Computed values

GeSi7 (R3m), on the lattice of PbSi7 by r²SCAN -> calculated direct gap Eg,dir 1.408 eV
wurtzite MgTe, +1% biaxial strain in the (0001) plane by GW (G0W0@PBE) -> calculated direct gap Eg,dir 3.438 eV; vs expt.: unstrained MgTe (β, wurtzite, P63mc): band gap = 3.49 eV (direct)